First-principles data

Formula, Symmetry, System, Theory, Remark, Result, observed
Ga2SeS, -, sheet, PBEsol, doubtful, E_vac − E_VBM 6.0 eV, -
ScAl2N3, "P63mc, hexagonal", "Hg substitutional on Sc, sublattice concentration 1/6", PBEsol, -, ΔE_sub 6.7 eV, -
ZrWC2, "R-3m, rhombohedral", "neutral missing C atom, 28-site supercell", PBEsol, -, "avg. 1NN radial relaxation around the defect (+ outward, − inward) 0.100 Å; largest displacement of a host atom 0.132 Å", -
Cu2CdSiSe4, "I-4, tetragonal", "neutral missing Cu atom (site 2 of 2), 32-site supercell", PBEsol, -, "avg. 1NN radial relaxation around the defect (+ outward, − inward) -0.141 Å; largest displacement of a host atom 0.163 Å", -
TaNbN2, "Pmm2, orthorhombic", -, PBE, -, lattice parameter a 2.891 Å; length of lattice vector b 2.957 Å; cell parameter along the c axis 5.120 Å, -
rutile SnO2, P42/mnm, "(001) surface, 8.1 Å film", HSE06, -, calculated energy band gap 1.9 eV, bulk SnO2 (P42/mnm): band gap = 3.62 eV (300 K)
Ta5NbN3, Cm, -, PBEsol, -, mean density of states in a window of roughly ±0.4 eV centred on E_F 0.371 states/eV per atom; Nb2N–Ta2N mixing energy (P-31m endmembers as reference) -2.619 meV atom⁻¹, -
Al2InGa2Sb5, "C2, monoclinic", -, SevenNet-l3i5 (machine-learned potential), -, E_f -0.1 eV atom⁻¹, -